At the r²SCAN level, BaSr2IrO5 (Immm) shows a mean Bader atomic volume of barium of 23.8 Å3, a mean Bader atomic volume of strontium of 16.5 Å3, a mean Bader atomic volume of iridium of 11.9 Å3 and a mean Bader atomic volume of oxygen of 13.6 Å3.
At the r²SCAN level, AgPdPt2O6 (Cmmm, orthorhombic) shows an unscreened Drude plasma frequency ħω_p of 1.91 eV, a smallest eigenvalue of the unscreened plasma frequency tensor of 1.73 eV, a lowest volume plasmon energy Ep of 8.74 eV, an interband absorption edge of 0.41 eV, a solar absorptance αs (opaque) of 68 % and a T_lum (film thickness 10 nm) of 41 %.
At the r2SCAN+rVV10 level, Rb2MgUTe4 (P2/m, monoclinic) shows a mean Bader atomic volume of rubidium of 29.8 Å3, a mean Bader atomic volume of magnesium of 7.3 Å3, a mean Bader atomic volume of uranium of 23.0 Å3 and a mean Bader atomic volume of tellurium of 49.7 Å3.
At the r2SCAN+rVV10 level, samarium bismuthide (Fm-3m, cubic) shows a per-atom electron population of the occupied Sm(5d) states of 2.0, a per-atom electron population of the occupied Bi(6s) states of 1.6, a bismuth 6s band centre (filled states only, Fermi level at zero) of -10.68 eV, a per-atom electron population of the occupied Bi(6p) states of 3.8 and a bismuth 6p band centre (filled states only, Fermi level at zero) of -2.15 eV.
At the r²SCAN level, Ga3Bi (P4mm) shows a DOS at the Fermi level (SOC included) of 0.41 per eV per atom.
According to r²SCAN, VW5Ir6 (Immm, orthorhombic) has a real part of the dielectric constant at a wavelength of 633 nm of 6.4 and an imaginary part of the dielectric function at 633 nm of 28.
At the r²SCAN level, GdRh (Pm-3m) shows a reflectivity for light of wavelength 450 nm of 42 %, a reflectivity for light of wavelength 550 nm of 41 %, a reflectivity for light of wavelength 633 nm of 50 % and a reflectivity for light of wavelength 650 nm of 52 %.
According to r2SCAN+rVV10, La4GeTe2Se (P2/m) has an absorption cross section per unit volume of a small sphere in water from 400 to 700 nm of 14 μm²/μm³ and an absorption cross section per unit volume of a small sphere in water from 700 to 1350 nm of 14 μm²/μm³.
At the r2SCAN+rVV10 level, ordered GeTe0.25Se0.75 (Pmn21, orthorhombic) shows an occupied Te 5p band center relative to the valence band maximum of -3.26 eV, a per-atom electron population of the occupied Se(4p) states of 4.3 and an occupied Se 4p band center relative to the valence band maximum of -3.47 eV.
At the r²SCAN level, Sc6SiTe3S2 (C2/m, monoclinic) shows an imaginary part of the dielectric constant due to interband transitions at 3 eV of 7.5 and an imaginary part of the dielectric constant due to interband transitions at 5 eV of 7.2.
At the r²SCAN level, TiNbMn2 (P4/mmm, tetragonal) shows a theoretical VBM–CBM gap of 0.00 eV.
At the r²SCAN level, ScMnSi2 (Pbam, orthorhombic) shows a DOS at the Fermi level of 0.29 per eV per atom.
At the r²SCAN level, Zr3CoAl3Ge2 (P-62m, hexagonal) shows a normalized volume derivative of the magnetic moment, (V/M)(dM/dV) of 1.13 and a bulk modulus of elasticity of 130 GPa.
At the r²SCAN level, AuInSn (F-43m, cubic) shows an imaginary part of the dielectric constant due to interband transitions at 0.5 eV of 54, an imaginary part of the dielectric constant due to interband transitions at 0.75 eV of 39, an imaginary part of the dielectric constant due to interband transitions at 1 eV of 24, an imaginary part of the dielectric constant due to interband transitions at 1.25 eV of 24, an imaginary part of the dielectric constant due to interband transitions at 1.5 eV of 38 and an imaginary part of the dielectric constant due to interband transitions at 2 eV of 36.
At the r2SCAN+rVV10 level, RbNa2NpI6 (R3) shows a spontaneous magnetization of 0.11 T.
According to r2SCAN+rVV10 shifted to the HSE06 gap, CdSbI (P21/m, monoclinic) has a theoretical absorption onset energy minus bandgap of 0.42 eV, a direct absorption onset at α = 10 μm⁻¹ of 2.48 eV, an absorption coefficient at 589 nm from direct transitions of 3.4 per μm and a photovoltaic efficiency limit of a 0.5 μm film from direct optical transitions of 23.3 %.